DFT results

Formula; System; Theory; Remark; log10 of the pseudo-first-order rate constant (s⁻¹) for reaction of a free site with the gas at 1 Torr and 100 °C; log10 of the pseudo-first-order rate constant (s⁻¹) for reaction of a free site with the gas at 1 Torr and 200 °C; log10 of the pseudo-first-order rate constant (s⁻¹) for reaction of a free site with the gas at 1 Torr and 300 °C; log10 of the pseudo-first-order rate constant (s⁻¹) for reaction of a free site with the gas at 1 Torr and 400 °C
dried amorphous SiO2, with strained, exposed Si and 1.4 free OH per nm²; reaction O-H* + WF6 → O-WF5* + HF (first ligand exchange), slab area 1.45 nm² per cell; transition-state theory on HSE06-D3(BJ)//r²SCAN+rVV10 with a ωB97M-V cluster correction; "r2SCAN+rVV10 missed its lab check on barriers; one patch of a glass that a learned potential made"; -3.7; -2.8; -2.1; -1.7